Computed values

Mg$_{2}$CdZnSe$_{3}$S (Cm); PBEsol+D3(BJ) (remark: doubtful: it includes the strain energy of another functional's geometry); ΔE$_{mix}$ vs. Cm Mg$_{2}$CdZnSe$_{4}$ and Cm Mg$_{2}$CdZnS$_{4}$ -7.934 meV/atom